DFT results

Q: What does harmonic transition-state theory on rev-vdW-DF2 give for splitting of chemisorbed SiH2F into adsorbed SiH2 and a fluorine adatom on Si-terminated Mo5Si3(110) (remark: this method missed its lab check on barriers)?
A: The log10 of the forward rate constant in s⁻¹ at 200 °C is 0.7, the log10 of the forward rate constant in s⁻¹ at 300 °C is 2.7, the log10 of the forward rate constant in s⁻¹ at 400 °C is 4.2 and the common logarithm of the rate constant of the back reaction in s⁻¹ per site, at 300 °C and unit coverages is 7.2.

Q: What does harmonic transition-state theory on optB88-vdW//rev-vdW-DF2 give for splitting of chemisorbed Ta(C2H5)Br4 into adsorbed Ta(C2H4)Br4 and a hydrogen adatom on Al-terminated Al3Ta(110) (remark: the same calculation in rev-vdW-DF2 missed its lab check on barriers; the barrier may be too low, as DFT didn't follow the whole path)?
A: The log10 of the forward rate constant in s⁻¹ at 200 °C is 7.6, the log10 of the forward rate constant in s⁻¹ at 300 °C is 8.5, the log10 of the forward rate constant in s⁻¹ at 400 °C is 9.1 and the common logarithm of the rate constant of the back reaction in s⁻¹ per site, at 300 °C and unit coverages is 10.8.

Task: estimate the harmonic transition-state theory on r²SCAN+rVV10//rev-vdW-DF2 result for RuF5* + Zn* -> RuF4* + ZnF* on Ru (0001) (remark: the same calculation in rev-vdW-DF2 missed its lab check on barriers; the saddle is only one stage's, and another may be higher; DFT didn't follow the whole path).
Answer: log10 of the forward rate constant in site⁻¹ s⁻¹ at 200 °C and unit coverages 12.3, log10 of the forward rate constant in site⁻¹ s⁻¹ at 300 °C and unit coverages 12.4, log10 of the forward rate constant in site⁻¹ s⁻¹ at 400 °C and unit coverages 12.5 and common logarithm of the rate constant of the back reaction in s⁻¹ per site, at 300 °C and unit coverages 6.4

Q: What does harmonic transition-state theory on optB88-vdW//rev-vdW-DF2 give for the dissociation of adsorbed Hf(NH)Cl3 into adsorbed HfNCl3 and H on the Hf/N-terminated HfN(100) surface (remark: the same calculation in rev-vdW-DF2 missed its lab check on barriers; the program warned about an electronic state)?
A: The log10 of the forward rate constant in s⁻¹ at 200 °C is -4.9, the log10 of the forward rate constant in s⁻¹ at 300 °C is -1.9, the log10 of the forward rate constant in s⁻¹ at 400 °C is 0.3 and the common logarithm of the rate constant of the back reaction in s⁻¹ per site, at 300 °C and unit coverages is -0.6.

Q: What does harmonic transition-state theory on optB88-vdW//rev-vdW-DF2 give for the SiCl2SiCl3* → SiCl3* + SiCl2* step on the Si-terminated IrSi(011) surface, indexed with b < a < c (remark: the same calculation in rev-vdW-DF2 missed its lab check on barriers; the barrier may be too low, as DFT didn't follow the whole path)?
A: The log10 of the forward rate constant in s⁻¹ at 200 °C is 9.5, the log10 of the forward rate constant in s⁻¹ at 300 °C is 10.1, the log10 of the forward rate constant in s⁻¹ at 400 °C is 10.5 and the common logarithm of the rate constant of the back reaction in s⁻¹ per site, at 300 °C and unit coverages is -1.6.

Q: What does harmonic transition-state theory on r²SCAN+rVV10//rev-vdW-DF2 give for the reaction Sc(Me-amd)Cp2* + H* → ScCp2* + HMe-amd* on Al/Sc-terminated Al3Sc(111) (HMe-amd: N,N'-dimethylacetamidine, Me-amd: N,N'-dimethylacetamidinate) (remark: the same calculation in rev-vdW-DF2 missed its lab check on barriers; only an estimate, as no saddle converged)?
A: The log10 of the forward rate constant in site⁻¹ s⁻¹ at 200 °C and unit coverages is -16.4, the log10 of the forward rate constant in site⁻¹ s⁻¹ at 300 °C and unit coverages is -11.2, the log10 of the forward rate constant in site⁻¹ s⁻¹ at 400 °C and unit coverages is -7.6 and the common logarithm of the rate constant of the back reaction in s⁻¹ per site, at 300 °C and unit coverages is -7.7.

Q: What does harmonic transition-state theory on optB88-vdW//rev-vdW-DF2 give for AlO* → Al* + O* on Al-terminated RuAl(100) (remark: the same calculation in rev-vdW-DF2 missed its lab check on barriers)?
A: The log10 of the forward rate constant in s⁻¹ at 200 °C is 0.4, the log10 of the forward rate constant in s⁻¹ at 300 °C is 2.6, the log10 of the forward rate constant in s⁻¹ at 400 °C is 4.1 and the common logarithm of the rate constant of the back reaction in s⁻¹ per site, at 300 °C and unit coverages is 9.7.

Q: What does harmonic transition-state theory on RPBE//rev-vdW-DF2 give for the dissociation step *CH3NH → *CH3 + *NH on the (111) facet of Rh?
A: The log10 of the forward rate constant in s⁻¹ at 200 °C is -2.5, the log10 of the forward rate constant in s⁻¹ at 300 °C is 0.2, the log10 of the forward rate constant in s⁻¹ at 400 °C is 2.2 and the common logarithm of the rate constant of the back reaction in s⁻¹ per site, at 300 °C and unit coverages is -1.1.